DFT results

Compound  Symmetry  Case  Method  Result
zinc blende boron phosphide  F-43m, #216  point defect As_{i}  DFT-r2SCAN  distance from the As atom to its nearest neighbour, B (charge +1) 1.91 Å; distance from the As atom to its nearest neighbour, B (charge 0) 1.91 Å; distance from the As atom to its nearest neighbour, B (charge -1) 1.92 Å
h-BN  P63/mmc  As on N's site  DFT-HSE06  distance from the As atom to its nearest neighbour, B (charge +1) 1.91 Å; displacement of the As atom from the lattice site (charge +1) 1.10 Å; distance from the As atom to its nearest neighbour, B (charge 0) 1.90 Å; displacement of the As atom from the lattice site (charge 0) 1.05 Å; distance from the As atom to its nearest neighbour, B (charge -1) 1.92 Å; displacement of the As atom from the lattice site (charge -1) 1.19 Å
B4C  Cm  interstitial As  DFT-r2SCAN  distance from the As atom to its nearest neighbour, B (charge -1) 1.87 Å; distance from the As atom to its nearest neighbour, B (charge -3) 1.91 Å